First-principles data

PBEsol gives F6HfMg (R-3) (same cell size and shape as MgTiF6) (remark: without LO-TO splitting) a top zone-centre optical mode of 654 cm^-1.
PBEsol predicts that AgF6Fr2Ga (Fm-3m) (remark: without LO-TO splitting) has a top zone-centre optical mode of 482 cm^-1.
MACE-MPA-0 (machine-learned potential) predicts that La2NO3Pd2 (Fmmm) (same cell size and shape as La2Ni2O3N) (remark: without LO-TO splitting) has a top zone-centre optical mode of 796 cm^-1.
CHGNet 0.3.0 (machine-learned potential) gives CoTi3 (Immm) (remark: without LO-TO splitting) a top zone-centre optical mode of 187 cm^-1.